Calculated properties

Formula	Space group	System	Theory	Result
C16H20S2	P-1	at 2 GPa	rVV10	lowest Γ-point phonon frequency excluding acoustic modes (imaginary reported as negative) 60.52 cm-1
Y8C2BiAs3	Amm2	-	PET-OMat-S (machine-learned potential)	lowest Γ-point phonon frequency excluding acoustic modes (imaginary reported as negative) -44.34 cm-1
SrAu3	R-3m	-	DFT-PBEsol	lowest Γ-point phonon frequency excluding acoustic modes (imaginary reported as negative) 37.58 cm-1
ordered SnZn2S0.5Se2.5	Cm	-	PET-MAD-S 1.6 (machine-learned potential)	lowest Γ-point phonon frequency excluding acoustic modes (imaginary reported as negative) 42.22 cm-1
Ru3Ge	Fm-3m	-	DFT-PBEsol	lowest Γ-point phonon frequency excluding acoustic modes (imaginary reported as negative) 101.0 cm-1
Rb2MgF2I2	I4/mmm	-	DFT-PBEsol	lowest Γ-point phonon frequency excluding acoustic modes (imaginary reported as negative) -190.1 cm-1
NaScS2	R-3m	-1.5% strain applied along the [11-20] axis	DFT-PBEsol	lowest Γ-point phonon frequency excluding acoustic modes (imaginary reported as negative) 143.8 cm-1; average high-frequency dielectric constant 6.314; direction-averaged n(0) 2.513
GdCuAl4Ge2	R-3m	-	DFT-PBEsol	lowest Γ-point phonon frequency excluding acoustic modes (imaginary reported as negative) 69.34 cm-1